At the r2SCAN level, TaNb2Au [P4mm, tetragonal] shows an avg. Bader vol. (Ta) of 16.6 Å^3, an avg. Bader vol. (Nb) of 16.2 Å^3 and an avg. Bader vol. (Au) of 22.0 Å^3. According to r2SCAN, CuSbOSe [Aem2, orthorhombic] has an avg. Bader vol. (Cu) of 13.8 Å^3, an avg. Bader vol. (Sb) of 19.3 Å^3, an avg. Bader vol. (O) of 13.3 Å^3 and an avg. Bader vol. (Se) of 25.4 Å^3. At the r2SCAN+U level, Na3MnSiO4(CO3) [P21/m, monoclinic] shows an avg. Bader vol. (Na) of 8.4 Å^3, an avg. Bader vol. (Mn) of 8.6 Å^3, an avg. Bader vol. (Si) of 2.8 Å^3, an avg. Bader vol. (C) of 3.4 Å^3 and an avg. Bader vol. (O) of 15.7 Å^3. At the r2SCAN level, Ca2MgZn3Al4 [P-4m2] shows an avg. Bader vol. (Ca) of 14.7 Å^3, an avg. Bader vol. (Mg) of 7.2 Å^3, an avg. Bader vol. (Zn) of 26.8 Å^3 and an avg. Bader vol. (Al) of 21.2 Å^3. According to r2SCAN, Na2BeSe2 [Ibam] has an avg. Bader vol. (Na) of 9.8 Å^3, an avg. Bader vol. (Be) of 2.4 Å^3 and an avg. Bader vol. (Se) of 41.7 Å^3. According to r2SCAN, TaCuGa [Amm2, orthorhombic] has an avg. Bader vol. (Ta) of 16.2 Å^3, an avg. Bader vol. (Cu) of 12.5 Å^3 and an avg. Bader vol. (Ga) of 13.9 Å^3. According to r2SCAN, Ba3Sr13 [Amm2, orthorhombic] has an avg. Bader vol. (Ba) of 54.4 Å^3 and an avg. Bader vol. (Sr) of 58.0 Å^3. At the r2SCAN+U level, CaNiF4 [C2/c] shows an avg. Bader vol. (Ca) of 11.3 Å^3, an avg. Bader vol. (Ni) of 9.5 Å^3 and an avg. Bader vol. (F) of 13.1 Å^3. According to r2SCAN, Sc8PdZn2 [C2/m, monoclinic] has an avg. Bader vol. (Sc) of 15.4 Å^3, an avg. Bader vol. (Pd) of 40.3 Å^3 and an avg. Bader vol. (Zn) of 35.3 Å^3. At the r2SCAN+rVV10 level, C32H40N2S2 [P-1] shows an avg. Bader vol. (C) of 9.4 Å^3, an avg. Bader vol. (H) of 6.6 Å^3, an avg. Bader vol. (N) of 15.9 Å^3 and an avg. Bader vol. (S) of 24.4 Å^3. According to r2SCAN+U, Na3LaMn3O3(AsO4)3 [P63/m, hexagonal] has an avg. Bader vol. (Na) of 9.5 Å^3, an avg. Bader vol. (La) of 17.8 Å^3, an avg. Bader vol. (Mn) of 7.8 Å^3, an avg. Bader vol. (As) of 7.7 Å^3 and an avg. Bader vol. (O) of 15.4 Å^3. At the r2SCAN+rVV10 level, C24H16Cl4I2N4O4Ru2 [P-1, triclinic] shows an avg. Bader vol. (Cl) of 31.6 Å^3.